First-principles data

We ran r2SCAN+rVV10//rev-vdW-DF2 on the reaction H2O* → OH* + H* on Mo(110) precovered with 12.5 CO per nm² (1.12 nm² cell) (remark: the same calculation in rev-vdW-DF2 missed its lab check on clean surfaces' barriers) and found that its activation barrier relative to the adsorbed reactant is 0.74 eV, its reverse reaction barrier with respect to separately adsorbed products is 1.99 eV and its transition-state energy relative to that on the clean surface, both referenced to the gas phase is 0.18 eV. We ran optB88-vdW//rev-vdW-DF2 on the decomposition of surface-bound Ru(CH2CHCHCH2)(CO)3 to surface-bound Ru(CH2CHCHCH)(CO)3 and H on Ru(0001) with 7.5 coadsorbed NH per nm² (1.59 nm² surface supercell) (remark: the same calculation in rev-vdW-DF2 missed its lab check on clean surfaces' barriers; a ligand is bound by another atom than usual; the layer has a lower arrangement that the search missed) and found that its activation barrier relative to the adsorbed reactant is 0.59 eV. We ran rev-vdW-DF2 on CHCCHCHCHO* dissociation to CHCCHCHCO* + H* at the (111) surface of platinum (remark: this method missed its lab check) and found that its activation barrier relative to the adsorbed reactant is 0.44 eV and its transition-state energy referenced to the vapor-phase reactant is -2.85 eV. When the surface reaction CH2C(CH)CH2* → CH2C(C)CH2* + H* over η2-CuAl(001) (Al/Cu termination, b < c < a setting) is calculated with optB88-vdW//rev-vdW-DF2 (remark: the same calculation in rev-vdW-DF2 missed its lab check), the activation barrier relative to the adsorbed reactant is 1.52 eV. When the reaction TaH2Cp2* → TaH2(Cp)* + (Cp)* on N-terminated ε-TaN(10-11) is calculated with rev-vdW-DF2 (remark: this method missed its lab check; an adsorbate's ring lies on the surface, and has nearly left its metal), the activation barrier relative to the adsorbed reactant is 0.44 eV. When the reaction SiH3CH3* → CH3* + SiH3* on Si-terminated tetragonal MoSi2(112) precovered with 6.5 CH3 per nm² (1.24 nm² surface supercell) is calculated with optB88-vdW//rev-vdW-DF2 (remark: the same calculation in rev-vdW-DF2 missed its lab check on clean surfaces' barriers; the surface itself rearranges; the layer rearranges into a lower form than its reference; the layer has a lower arrangement that the search missed; the barrier may be far too high, as the path may not begin at the reactant's lowest pose; counts from the reactant's rearranged layer; the top may be too high, as its layer is in a higher form than the reactant's; may include a further rebuilding of the surface), the activation barrier relative to the adsorbed reactant is 3.10 eV. When the reaction Ru(tmm)(CO)3* → Ru(CH2C(CH)CH2)(CO)3* + H* on Al/Ru-terminated RuAl(110) (tmm: trimethylenemethane) is calculated with rev-vdW-DF2 (remark: this method missed its lab check; a pose with a barely broken bond is lower), the activation barrier relative to the adsorbed reactant is 0.29 eV. We ran r2SCAN+rVV10//rev-vdW-DF2 on the reaction CH3CH(CH3)NCH* → CH3C(CH3)NCH* + H* on Ni/Si-terminated NiSi(010) (axes b < a < c) (remark: the same calculation in rev-vdW-DF2 missed its lab check) and found that its activation barrier relative to the adsorbed reactant is 0.46 eV.